Q: What does r2SCAN+rVV10 give for fcc Pt(111) on cubic HfO2(110), lattice match 3 (remark: this method failed a lab check: work of separation)?
A: The work of separation is 1.65 J m-2.

Q: What does r2SCAN+rVV10 give for SiO2(001) [I-42d] on cubic Pr2O3(100)?
A: The work of separation is 2.21 J m-2, the d_min (film–substrate) is 1.58 Å and the interfacial dipole energy is 3.54 eV.

Task: estimate the r2SCAN+rVV10 result for Fm-3m TiN(100) on R3m GeTe(11-20) (remark: this method failed a lab check: work of separation).
Answer: work of separation 0.887 J m-2

Task: estimate the r2SCAN+rVV10 result for bcc Mo(111) on hexagonal Co(0001).
Answer: work of separation 3.98 J m-2, d_min (film–substrate) 2.47 Å and work function of Mo minus that of Co -1.07 eV

Q: What does r2SCAN+rVV10 give for α-Al(110) on triclinic Te3SeO8(001) (remark: this method failed a lab check: work of separation)?
A: The work of separation is 0.671 J m-2.

Q: What does r2SCAN+rVV10 give for fcc Pt(100) on cubic Sc2O3(100), lattice match 3 (remark: this method failed a lab check: work of separation)?
A: The work of separation is 1.53 J m-2.

Q: What does r2SCAN+rVV10 give for W(110) on Ti-ended Ti2SC(0001) (211 MAX structure)?
A: The work of separation is 4.93 J m-2, the interfacial work of adhesion (bounded above by 2γ of the metal) is 4.93 J m-2, the Young–Dupré contact angle is 75.0 deg and the equilibrium interface separation d_eq is 2.39 Å.

Q: What does r2SCAN+rVV10 give for orthorhombic HfTe5(010) on α-Ta(111)?
A: The work of separation is 2.50 J m-2, the d_min (film–substrate) is 2.70 Å and the work function of HfTe5 minus that of Ta is 0.664 eV.

Task: estimate the r2SCAN+rVV10 result for tetragonal Sr2Nb5O9(001) on rhombohedral AgInO2(01-12) (remark: this method failed a lab check: work of separation).
Answer: work of separation 1.36 J m-2

Task: estimate the r2SCAN+rVV10 result for P42/mnm TaO2(100) on Imm2 Cu2SnTe3(101), fit 2.
Answer: work of separation 0.592 J m-2, d_min (film–substrate) 2.14 Å and work function of TaO2 minus that of Cu2SnTe3 0.199 eV

Task: estimate the r2SCAN+rVV10 result for cubic SrTiO3(100) on brownmillerite Ba2In2O5(100).
Answer: work of separation 1.90 J m-2, d_min (film–substrate) 1.78 Å and interfacial dipole energy 0.429 eV

Task: estimate the r2SCAN+rVV10 result for I-43m Li3NbO4(100) on R-3m KErS2(10-14).
Answer: work of separation 0.565 J m-2, d_min (film–substrate) 2.38 Å and interfacial dipole energy -0.647 eV

Q: What does r2SCAN+rVV10 give for fcc Cu(100) on monoclinic CoGe(100), lattice match 2?
A: The work of separation is 3.01 J m-2, the d_min (film–substrate) is 2.40 Å and the work function of Cu minus that of CoGe is -0.109 eV.

Task: estimate the r2SCAN+rVV10 result for palmierite-type Sr3V2O8(01-12) on tetragonal MgH2(100).
Answer: work of separation 1.23 J m-2, d_min (film–substrate) 1.99 Å and interfacial dipole energy -1.40 eV

Task: estimate the r2SCAN+rVV10 result for P63/mmc Ti2AlN(0001) on P42/mnm SnO2(100) (remark: this method failed a lab check: work of separation).
Answer: work of separation 5.21 J m-2

Q: What does r2SCAN+rVV10 give for orthorhombic SrCaSi(100) on orthorhombic BeSiN2(010)?
A: The work of separation is 1.59 J m-2, the d_min (film–substrate) is 2.37 Å and the interfacial dipole energy is -2.14 eV.

Q: What does r2SCAN+rVV10 give for Fm-3m Ag(111) on Cmc21 Rb2Se3(110) (remark: this method failed a lab check: work of separation)?
A: The work of separation is 0.562 J m-2.

Q: What does r2SCAN+rVV10 give for F-43m ZnSe(110) on Fm-3m BaO(100), fit 2?
A: The work of separation is 0.619 J m-2, the d_min (film–substrate) is 1.91 Å and the interfacial dipole energy is 2.78 eV.

Q: What does r2SCAN+rVV10 give for cubic V3Sb(100) on hexagonal Hf(10-10)?
A: The work of separation is 4.17 J m-2, the d_min (film–substrate) is 2.51 Å and the work function of V3Sb minus that of Hf is -0.260 eV.

Q: What does r2SCAN+rVV10 give for cubic ZrIr3(110) on orthorhombic perovskite NaMgF3(001) (remark: this method failed a lab check: work of separation)?
A: The work of separation is 1.32 J m-2.

Task: estimate the r2SCAN+rVV10 result for Fm-3m Pt(111) on R-3m B6O(0001) (remark: this method failed a lab check: work of separation).
Answer: work of separation 4.71 J m-2

Task: estimate the r2SCAN+rVV10 result for Fm-3m DyH2(111) on R-3m Y2C(0001).
Answer: work of separation 1.70 J m-2, d_min (film–substrate) 2.31 Å and work function of DyH2 minus that of Y2C -1.01 eV

Q: What does r2SCAN+rVV10 give for R-3m Ba3V2O8(01-12) on F-43m InSb(110)?
A: The work of separation is 0.445 J m-2, the d_min (film–substrate) is 2.17 Å and the interfacial dipole energy is -1.24 eV.

Task: estimate the r2SCAN+rVV10 result for Pd(111) on CaSnO3(001) (orthorhombic perovskite structure) (remark: this method failed a lab check: a work of adhesion's change between two substrates).
Answer: work of separation 1.56 J m-2, interfacial work of adhesion (bounded above by 2γ of the metal) 1.56 J m-2 and Young–Dupré contact angle 100 deg

Task: estimate the r2SCAN+rVV10 result for P42/ncm AuI(001) on Pnma PbCl2(100).
Answer: work of separation 0.135 J m-2, d_min (film–substrate) 3.55 Å and interfacial dipole energy -0.0995 eV

Q: What does r2SCAN+rVV10 give for face-centered cubic Ag(111) on hexagonal Nb2AlC(0001)?
A: The work of separation is 3.22 J m-2, the d_min (film–substrate) is 2.70 Å and the work function of Ag minus that of Nb2AlC is -0.425 eV.

Task: estimate the r2SCAN+rVV10 result for I41/amd Sn(100) on Fm-3m HoTe(100).
Answer: work of separation 1.47 J m-2, d_min (film–substrate) 3.18 Å and work function of Sn minus that of HoTe 0.694 eV

Q: What does r2SCAN+rVV10 give for fcc Pd(100) on cubic ZnAl2O4(110) (remark: this method failed a lab check: work of separation)?
A: The work of separation is 1.47 J m-2.

Task: estimate the r2SCAN+rVV10 result for orthorhombic PdGe(011) on hexagonal MoN(10-11).
Answer: work of separation 2.40 J m-2, d_min (film–substrate) 1.88 Å and work function of PdGe minus that of MoN 0.813 eV

Task: estimate the r2SCAN+rVV10 result for P-3m1 Ta2C(01-11) on F-43m CuBr(110) (remark: this method failed a lab check: work of separation).
Answer: work of separation 1.63 J m-2

Q: What does r2SCAN+rVV10 give for rock-salt InTe(110) on monoclinic Pt6Si5(001)?
A: The work of separation is 1.60 J m-2, the d_min (film–substrate) is 2.68 Å and the work function of InTe minus that of Pt6Si5 is -0.734 eV.

Task: estimate the r2SCAN+rVV10 result for P63/mmc C(0001) on Fddd RuGa2(010) (remark: this method failed a lab check: work of separation).
Answer: work of separation 0.381 J m-2